Cu adatom on Al/Cu-terminated θ-CuAl2(101), most stable of the surface-atom displacements tried in the original surface cell / RPBE (remark: the same calculation in r2SCAN missed its lab check on pure metals' adatoms; its lowest form is Cu on Al's site plus Al adatom; a lower path may exist; this form of the face wouldn't be stable in equilibrium; the path runs obliquely to this direction) / migration energy Em for motion along [-1-11] 0.88 eV / ΔEf + ΔEm for diffusive transport along [-1-11], stoichiometric crystal at 300 °C 1.04 eV / barrier height for diffusion in the [-1-11] direction (lowest metastable state on the path taken as zero) 0.72 eV / activation energy for migration across [-1-11] 0.88 eV / activation energy for diffusion perpendicular to [-1-11] (formation + migration), stoichiometric crystal at 300 °C 1.04 eV / barrier height for diffusion across [-1-11] (lowest metastable state on the path taken as zero) 0.72 eV
RuSi (Pm-3m), Si_Ru–V_Ru defect complex / PBEsol (remark: the same calculation in r2SCAN missed its lab check on diffusion in compounds; may depend on the cell's size) / migration barrier Em 2.53 eV / Q (formation plus migration), stoichiometric crystal at 300 °C 6.24 eV / migration barrier relative to the lowest metastable state along the path 2.50 eV
Ta4N5 (I4/m), Co interstitial migration / PBEsol on r2SCAN geometries (remark: not checked against measurements; a lower path may be missing) / migration barrier in all three dimensions 4.50 eV / solution energy at the highest saddle point, relative to bulk Co 6.63 eV
RhAl (Pm-3m), Al self-interstitial (Al_i) / r2SCAN (remark: this method missed its lab check on diffusion in compounds; a lower path may exist) / migration barrier Em 0.28 eV / Q (formation plus migration), stoichiometric crystal at 300 °C 8.23 eV
ZnO, B interstitial migration, path: the lowest for long-range travel within one plane, charge +3 / PBEsol (remark: not checked against measurements) / migration barrier Em 1.12 eV / migration volume (positive if pressure raises the barrier) -3.8 Å^3 / strain derivative of the migration barrier for biaxial strain in the (001) plane (tensile positive) 71 meV/% / (∂Em/∂ε)_min over orientations, uniaxial stress along [100], tension positive 16 meV/% / highest change in migration barrier per unit tensile strain over all orientations, uniaxial stress along [100] 23 meV/%
Ta2AlC (P63/mmc), Co migration by the interstitial mechanism / r2SCAN (remark: not checked against measurements) / migration energy in the (001) plane 0.73 eV / upper-bound activation energy for migration in three dimensions 6.44 eV / solution energy at the highest saddle point, relative to bulk Co 1.56 eV
Ti2N (P4_2/mnm), Ru diffusion by exchange with a vacancy, substitutional on the Ti site, paired with V_Ti / HSE06 on r2SCAN geometries (remark: not checked against measurements; a hybrid on so coarse a k-mesh is unreliable in a metal; activation energies built on it missed their lab check) / migration barrier in all three dimensions 2.86 eV / E_saddle,max (solute hops) − E_min (solute–vacancy pair) 2.86 eV
diffusion of the Si self-interstitial along the Σ3 (112)[1-10] symmetric tilt grain boundary in fluorite CoSi2 / r2SCAN (remark: not checked against measurements; the defect's lowest form includes an antisite, and might come apart) / ΔEm ([1-10]) 0.69 eV / ΔEm ([11-1]) 1.64 eV / excess migration barrier over bulk for the easiest direction -2.34 eV / migration barrier in the easiest direction minus the bulk's, plus the segregation energy -2.48 eV
c-In2O3, diffusion of the Si_In-V_In complex, path: the lowest for long-range travel, charge -2 / r2SCAN (remark: not checked against measurements) / migration barrier Em 2.16 eV
hexagonal La2O3 (P-3m1), C migration by the vacancy mechanism, path: the lowest for long-range travel within one plane, on O's site, paired with a vacancy of O, charge 0 / PBEsol (remark: not checked against measurements) / migration barrier Em 0.91 eV
bixbyite Y2O3, C interstitial migration, path: the lowest for long-range travel, charge +4 / r2SCAN (remark: not checked against measurements) / migration barrier Em 2.05 eV
Si adatom on Mo/Si-terminated A15 Mo3Si(211), lowest-energy termination, no surface reconstruction / r2SCAN (remark: this method missed its lab check on pure metals' adatoms; this ideal face wouldn't be stable in equilibrium) / activation energy for migration across [01-1] 1.08 eV